Computed values

hexagonal CaP(101̄0) with a C54 RuAl₂(111) overlayer
functional: r2SCAN+rVV10
work of separation: 1.79 J m⁻²
shortest film–substrate distance: 2.34 angstrom
interfacial dipole energy: 1.42 eV

cubic VN(100) with an orthorhombic Cu₂SnTe₃(010) overlayer
functional: r2SCAN+rVV10
work of separation: 0.53 J m⁻²
shortest film–substrate distance: 2.91 angstrom
V_CPD: 0.79 eV

Cmce Ga(111) on I41md TaAs(101)
functional: r2SCAN+rVV10
work of separation: 2.41 J m⁻²
shortest film–substrate distance: 2.44 angstrom
V_CPD: -0.31 eV

K(110) on TiO2-ended SrTiO3(001) (cubic perovskite structure)
functional: r2SCAN+rVV10
remark: this method failed a lab check: a work of adhesion's change between two substrates
work of separation: 1.11 J m⁻²
adhesion energy W_ad (capped at twice the metal's surface energy): 0.26 J m⁻²
equilibrium contact angle: 0 degrees